Calculated properties

With SevenNet-l3i5 (machine-learned potential), we obtain for MgHfN2 (R-3m) (at 10 GPa) (remark: without LO-TO splitting) a highest optical phonon frequency at Γ of 671 cm⁻¹.
Calculations on Zr4NiPd (I422) with HSE06 hybrid DFT (remark: without LO-TO splitting) yield a highest optical phonon frequency at Γ of 221 cm⁻¹.
Calculations on AsCuGa2S2 (I-4m2) with N12 (remark: without LO-TO splitting) yield a highest optical phonon frequency at Γ of 349 cm⁻¹.
Calculations on C16 NiZr2 with HSE06 hybrid DFT (remark: without LO-TO splitting) yield a highest optical phonon frequency at Γ of 205 cm⁻¹.
Calculations on Mn4CoPd (P4/mmm) with r2SCAN meta-GGA (remark: doubtful: it relaxed to a cell whose proportions differ from the given one's by over 8%; without LO-TO splitting) yield a highest optical phonon frequency at Γ of 270 cm⁻¹.
Calculations on PbRu (Pm-3m) with HSE06 hybrid DFT (remark: without LO-TO splitting) yield a highest optical phonon frequency at Γ of 138 cm⁻¹.
Calculations on molybdenum diphosphide (MoP2) (Cmc21) (uniaxial [100] strain of -1.5%) with HSE06 hybrid DFT (remark: without LO-TO splitting) yield a highest optical phonon frequency at Γ of 558 cm⁻¹.
Calculations on CSSc2 (R3m) ((0001) biaxial strain, ε = +1%) with SevenNet-0 (machine-learned potential) (remark: without LO-TO splitting) yield a highest optical phonon frequency at Γ of 491 cm⁻¹.
With r2SCAN meta-GGA, we obtain for dibismuth tetroxide (BiO2) (C2/c) (uniaxial [100] strain of -0.8%) (remark: without LO-TO splitting) a highest optical phonon frequency at Γ of 663 cm⁻¹.
With r2SCAN meta-GGA, we obtain for BaSnSr (F-43m) (remark: without LO-TO splitting) a highest optical phonon frequency at Γ of 101 cm⁻¹.
With GGA-PBEsol, we obtain for InAl5As6 (R3) (remark: without LO-TO splitting) a highest optical phonon frequency at Γ of 353 cm⁻¹.
Calculations on KMg4Sb3 (R-3m) with HSE06 hybrid DFT (remark: without LO-TO splitting) yield a highest optical phonon frequency at Γ of 309 cm⁻¹.
With r2SCAN+D3(BJ), we obtain for ordered W0.25Mo0.75S2 (P-6m2) (remark: without LO-TO splitting) a highest optical phonon frequency at Γ of 476 cm⁻¹.
Calculations on Pd3V (Pm-3m) with HSE06 hybrid DFT (remark: doubtful; without LO-TO splitting) yield a highest optical phonon frequency at Γ of 195 cm⁻¹.
With r2SCAN meta-GGA, we obtain for Cu4Pd (I4/m) (uniaxial [001] strain of +0.75%) (remark: without LO-TO splitting) a highest optical phonon frequency at Γ of 226 cm⁻¹.
Calculations on BiLi2ScTe4 (P2/m) with HSE06 hybrid DFT (remark: without LO-TO splitting) yield a highest optical phonon frequency at Γ of 239 cm⁻¹.
With r2SCAN meta-GGA, we obtain for Li2Pb2Se3 (C2/m) (remark: without LO-TO splitting) a highest optical phonon frequency at Γ of 369 cm⁻¹.
With HSE06 hybrid DFT, we obtain for ordered Ta0.75Nb0.25Al (Pm) (remark: without LO-TO splitting) a highest optical phonon frequency at Γ of 356 cm⁻¹.
With DFT-LDA, we obtain for AsBrTe (P63mc) (remark: without LO-TO splitting) a highest optical phonon frequency at Γ of 243 cm⁻¹.
Calculations on ordered TiGa0.5Al1.5 (Cmmm) with PET-OMat-S (machine-learned potential) (remark: without LO-TO splitting) yield a highest optical phonon frequency at Γ of 340 cm⁻¹.
Calculations on La2Ru2Zn (Immm) with GGA-PBEsol (remark: without LO-TO splitting) yield a highest optical phonon frequency at Γ of 223 cm⁻¹.
Calculations on SiTi3Zn2 (P4/mmm) with SevenNet-0 (machine-learned potential) (remark: without LO-TO splitting) yield a highest optical phonon frequency at Γ of 432 cm⁻¹.
Calculations on B7NP6 (I-4m2) with PET-MAD-S 1.6 (machine-learned potential) (remark: without LO-TO splitting) yield a highest optical phonon frequency at Γ of 898 cm⁻¹.
Calculations on Hf2NbZn (P4/mmm) with HSE06 hybrid DFT (remark: without LO-TO splitting) yield a highest optical phonon frequency at Γ of 190 cm⁻¹.
Calculations on Bi2Br4ClI (Cm) with MACE-MPA-0+D3(BJ) (machine-learned potential) (remark: without LO-TO splitting) yield a highest optical phonon frequency at Γ of 208 cm⁻¹.
Calculations on In2GaAsPSb (Cm) with r2SCAN meta-GGA (remark: without LO-TO splitting) yield a highest optical phonon frequency at Γ of 339 cm⁻¹.
With MACE-MPA-0 (machine-learned potential), we obtain for Au5Mn (P-62m) (under 6 GPa) (remark: without LO-TO splitting) a highest optical phonon frequency at Γ of 163 cm⁻¹.
With MACE-MPA-0 (machine-learned potential), we obtain for CaPtPb2O6 (Cmmm) (remark: without LO-TO splitting) a highest optical phonon frequency at Γ of 527 cm⁻¹.
With PET-OMAD-S (machine-learned potential), we obtain for Si2Ti2Zr (P4/mbm) (remark: without LO-TO splitting) a highest optical phonon frequency at Γ of 433 cm⁻¹.
Calculations on BGa2InPSb3 (Cm) ((010) biaxial strain, ε = +1%) with PET-OMat-S (machine-learned potential) (remark: without LO-TO splitting) yield a highest optical phonon frequency at Γ of 553 cm⁻¹.
With r2SCAN meta-GGA, we obtain for ZrAgAu4 (F-43m) (remark: without LO-TO splitting) a highest optical phonon frequency at Γ of 248 cm⁻¹.
With r2SCAN meta-GGA, we obtain for B2BaRh3 (P6/mmm) ((0001) biaxial strain, ε = -2%) (remark: without LO-TO splitting) a highest optical phonon frequency at Γ of 539 cm⁻¹.